## KTaO3/PbTi0.5Sn0.5O3 heterostructure, strained to PbTi0.5Sn0.5O3 (001)
a dielectric-dependent hybrid with spin–orbit coupling results
remark: this method failed a lab check: barrier for electrons
conduction band offset E_c(PbTi0.5Sn0.5O3) − E_c(KTaO3): 0.418 eV

## InAs0.1875P0.8125/In0.5625Al0.4375As on InP(001)
HSE06 with spin–orbit coupling results
conduction band offset E_c(In0.5625Al0.4375As) − E_c(InAs0.1875P0.8125): 0.237 eV
valence band offset E_v(InAs0.1875P0.8125) − E_v(In0.5625Al0.4375As): -0.110 eV
calculated band gap E_g of InAs0.1875P0.8125: 1.166 eV
calculated band gap E_g of In0.5625Al0.4375As: 1.293 eV

## Ga0.5In0.5P/AlAs heterostructure, strained to GaAs (110)
HSE06 with spin–orbit coupling results
conduction band offset E_c(AlAs) − E_c(Ga0.5In0.5P): -0.060 eV
valence band offset E_v(Ga0.5In0.5P) − E_v(AlAs): 0.084 eV
calculated band gap E_g of Ga0.5In0.5P: 1.945 eV
calculated band gap E_g of AlAs: 1.969 eV

## β-Al1.25In0.5Ga0.25O3/β-Al0.25Ga1.75O3 on β-Ga2O3(−201)
a dielectric-dependent hybrid with spin–orbit coupling results
conduction band offset E_c(β-Al0.25Ga1.75O3) − E_c(β-Al1.25In0.5Ga0.25O3): -0.459 eV
calculated band gap E_g of β-Al1.25In0.5Ga0.25O3: 5.586 eV
calculated band gap E_g of β-Al0.25Ga1.75O3: 5.247 eV

## KNbO3/PbTi0.25Zr0.75O3 heterostructure, strained to YLuO3 (001)
a dielectric-dependent hybrid with spin–orbit coupling results
remark: this method failed a lab check: barrier for electrons
conduction band offset E_c(PbTi0.25Zr0.75O3) − E_c(KNbO3): 1.108 eV

## Al0.125Ga0.875As0.625P0.375/Ga0.25Al0.75As heterostructure, strained to GaAs (001)
HSE06 with spin–orbit coupling results
conduction band offset E_c(Ga0.25Al0.75As) − E_c(Al0.125Ga0.875As0.625P0.375): -0.027 eV
valence band offset E_v(Al0.125Ga0.875As0.625P0.375) − E_v(Ga0.25Al0.75As): 0.253 eV
calculated band gap E_g of Al0.125Ga0.875As0.625P0.375: 1.734 eV
calculated band gap E_g of Ga0.25Al0.75As: 1.961 eV

## Al0.6875Ga0.3125As0.375Sb0.625/In0.3125Ga0.6875As0.25Sb0.75 heterostructure, strained to GaSb (001)
HSE06 with spin–orbit coupling results
conduction band offset E_c(In0.3125Ga0.6875As0.25Sb0.75) − E_c(Al0.6875Ga0.3125As0.375Sb0.625): -0.590 eV
valence band offset E_v(Al0.6875Ga0.3125As0.375Sb0.625) − E_v(In0.3125Ga0.6875As0.25Sb0.75): -0.300 eV
calculated band gap E_g of Al0.6875Ga0.3125As0.375Sb0.625: 1.203 eV
calculated band gap E_g of In0.3125Ga0.6875As0.25Sb0.75: 0.313 eV

## Sr0.5Ba0.5TiO3/NaNb0.5Ta0.5O3 heterostructure, strained to NdGaO3 (001)
a dielectric-dependent hybrid with spin–orbit coupling results
remark: this method failed a lab check: barrier for electrons
conduction band offset E_c(NaNb0.5Ta0.5O3) − E_c(Sr0.5Ba0.5TiO3): 0.059 eV

## Al0.1875Ga0.8125As0.9375Sb0.0625/GaAs heterostructure, strained to GaAs (110)
HSE06 with spin–orbit coupling results
conduction band offset E_c(GaAs) − E_c(Al0.1875Ga0.8125As0.9375Sb0.0625): -0.119 eV
valence band offset E_v(Al0.1875Ga0.8125As0.9375Sb0.0625) − E_v(GaAs): 0.013 eV
calculated band gap E_g of Al0.1875Ga0.8125As0.9375Sb0.0625: 1.410 eV
calculated band gap E_g of GaAs: 1.304 eV

## Zn0.6875Mg0.3125Se0.625Te0.375/MgSe heterostructure, strained to InP (110)
HSE06 with spin–orbit coupling results
conduction band offset E_c(MgSe) − E_c(Zn0.6875Mg0.3125Se0.625Te0.375): 0.244 eV
valence band offset E_v(Zn0.6875Mg0.3125Se0.625Te0.375) − E_v(MgSe): 1.178 eV
calculated band gap E_g of Zn0.6875Mg0.3125Se0.625Te0.375: 2.111 eV
calculated band gap E_g of MgSe: 3.533 eV

## β-In0.25Al0.75GaO3/β-Ga1.5Al0.5O3 heterostructure, strained to β-Ga1.5Al0.5O3 (010)
a dielectric-dependent hybrid with spin–orbit coupling results
conduction band offset E_c(β-Ga1.5Al0.5O3) − E_c(β-In0.25Al0.75GaO3): -0.024 eV
calculated band gap E_g of β-In0.25Al0.75GaO3: 5.611 eV
calculated band gap E_g of β-Ga1.5Al0.5O3: 5.583 eV

## Cd0.6875Mg0.3125Se0.8125Te0.1875/Zn0.5Cd0.5Se0.5Te0.5 on GaSb(001)
HSE06 with spin–orbit coupling results
conduction band offset E_c(Zn0.5Cd0.5Se0.5Te0.5) − E_c(Cd0.6875Mg0.3125Se0.8125Te0.1875): 0.179 eV
valence band offset E_v(Cd0.6875Mg0.3125Se0.8125Te0.1875) − E_v(Zn0.5Cd0.5Se0.5Te0.5): -0.471 eV
calculated band gap E_g of Cd0.6875Mg0.3125Se0.8125Te0.1875: 1.755 eV
calculated band gap E_g of Zn0.5Cd0.5Se0.5Te0.5: 1.464 eV

## Ge0.8125Si0.1875/Ge heterostructure, strained to Si (001)
HSE06 with spin–orbit coupling results
conduction band offset E_c(Ge) − E_c(Ge0.8125Si0.1875): 0.094 eV
valence band offset E_v(Ge0.8125Si0.1875) − E_v(Ge): -0.209 eV
calculated band gap E_g of Ge0.8125Si0.1875: 0.571 eV
calculated band gap E_g of Ge: 0.455 eV

## Al0.1875Ga0.8125As0.75P0.25/In0.3125Al0.6875As0.6875P0.3125 on GaAs(001)
HSE06 with spin–orbit coupling results
conduction band offset E_c(In0.3125Al0.6875As0.6875P0.3125) − E_c(Al0.1875Ga0.8125As0.75P0.25): -0.075 eV
valence band offset E_v(Al0.1875Ga0.8125As0.75P0.25) − E_v(In0.3125Al0.6875As0.6875P0.3125): 0.243 eV
calculated band gap E_g of Al0.1875Ga0.8125As0.75P0.25: 1.731 eV
calculated band gap E_g of In0.3125Al0.6875As0.6875P0.3125: 1.899 eV

## MgS0.4375Se0.3125Te0.25/Zn0.3125Mg0.6875Se on InP(001)
HSE06 with spin–orbit coupling results
conduction band offset E_c(Zn0.3125Mg0.6875Se) − E_c(MgS0.4375Se0.3125Te0.25): -0.278 eV
valence band offset E_v(MgS0.4375Se0.3125Te0.25) − E_v(Zn0.3125Mg0.6875Se): 0.267 eV
calculated band gap E_g of MgS0.4375Se0.3125Te0.25: 3.005 eV
calculated band gap E_g of Zn0.3125Mg0.6875Se: 2.995 eV

## GaSb0.75As0.25/AlSb0.4375As0.5625 heterostructure, strained to InP (001)
HSE06 with spin–orbit coupling results
conduction band offset E_c(AlSb0.4375As0.5625) − E_c(GaSb0.75As0.25): 0.155 eV
valence band offset E_v(GaSb0.75As0.25) − E_v(AlSb0.4375As0.5625): 0.764 eV
calculated band gap E_g of GaSb0.75As0.25: 0.634 eV
calculated band gap E_g of AlSb0.4375As0.5625: 1.553 eV